Formula; Space group; Case; Theory; Remark; Surface formation energy [J/m²]
KBaBi; P63/mmc; (11-24) face; r2SCAN+rVV10; -; 0.5
Zn2Mo3O8; P63mc; (10-13) face; r2SCAN+U; may be polar; 1.3
Sc2Zn2O; Fd-3m; (111) face; r2SCAN+rVV10; perhaps lowered by a distortion; 0.8
Y3NiRh2; P-3m1; (11-20) surface, no spin; DFT-r2SCAN; -; 1.3
BaSr2BiF4; P4/mmm; (201) face; DFT-r2SCAN; -; 0.5
LaLuWB6; Pbam; (120) face; DFT-r2SCAN; -; 2.3
LiMoOBr2F3; P-1; (-111) face; r2SCAN+rVV10; perhaps lowered by a distortion; 0.1
LiZnGa; P63/mmc; (11-24) face; DFT-r2SCAN; -; 0.8
LaHfZr4GeNbO16; P21; (122) face; DFT-r2SCAN; -; 1.3
Cs3Bi2NbV2O12; C2/c; (110) face; DFT-r2SCAN; -; 0.3
Cu2Mg5Cd3I18; P321; (03-32) face; r2SCAN+rVV10; perhaps lowered by a distortion; 0.2
TlGeTe2; P21/c; (010) face; r2SCAN+rVV10; -; 0.3
ErZr3Ru4; Im-3m; (211) face; DFT-r2SCAN; -; 2.4
La2TiNbO3N3; R3; (01-15) surface; DFT-r2SCAN; -; 1.5
Bi2As; Imma; (071) face; r2SCAN+rVV10; perhaps lowered by a distortion; 0.4
HgGaAlSiAs4; I-4; (102) face; DFT-r2SCAN; may be polar; 0.7
AgAlSnSe4; I-4; (100) face; r2SCAN+rVV10; -; 0.7
Mo2Zn3Ga; P63/mmc; (11-23) surface; DFT-r2SCAN; -; 1.9
PtHg4; Im-3m; (110) face, same orientation, cut at a different position; DFT-r2SCAN; -; 0.7
Sr2CaWO6; P21/c; (100) surface; DFT-r2SCAN; -; 1.3
α-LaS2; P21/c; (112) face; r2SCAN+rVV10; -; 0.9
Sc2TiN3; P-3m1; (01-12) face; DFT-r2SCAN; -; 1.4
antifluorite K2O; -; (331) face; DFT-r2SCAN; -; 0.3
CdIn2SiAs4; I-42m; (001) surface; r2SCAN+rVV10; -; 0.9
K6MnZrTiO4F8; C2/m; (010) face; r2SCAN+rVV10; -; 0.3
Sc2TaB6; P6/mmm; (30-32) face; DFT-r2SCAN; -; 3.1
MoNCl; R3m; (10-11) face; r2SCAN+rVV10; -; 0.2
RuO2; P42/mnm; (210) face; DFT-r2SCAN; -; 1.6
MgWC2; R-3m; (01-15) face; DFT-r2SCAN; -; 1.4
YSi2; P6/mmm; (11-22) surface; DFT-r2SCAN; -; 0.7
CaY2O4; Fd-3m; (100) face; DFT-r2SCAN; -; 1.1
half-Heusler TiNiSb; -; (331) face, without spin polarization; DFT (LDA); -; 1.4